Simulation summary

We ran r²SCAN on W6Ni3Si4 in C2/m and found that its magnetic moment per atom is 0.00 μ_B/atom. When orthorhombic erbium monosilicide (ErSi) in #63 is calculated with GGA-PBE (remark: 4f moments left out), the magnetic moment per atom is 0.00 μ_B/atom. When orthorhombic GdMg2Pd in #63 is calculated with GGA-PBE, the magnetic moment per atom is 0.00 μ_B/atom. When orthorhombic Rb2Ag2SiS4 in #70 is calculated with r2SCAN+rVV10, the magnetic moment per atom is 0.00 μ_B/atom. When hexagonal Pd6Si2P in #189 is calculated with r²SCAN, the magnetic moment per atom is 0.00 μ_B/atom. When rhombohedral Li4Ti3Cl8 in #160 is calculated with r²SCAN, the magnetic moment per atom is 0.00 μ_B/atom. When monoclinic BiCdO2Cl in #11 is calculated with GGA-PBE, the magnetic moment per atom is 0.00 μ_B/atom. We ran GGA-PBE on orthorhombic perovskite lanthanum scandate and found that its magnetic moment per atom is 0.00 μ_B/atom.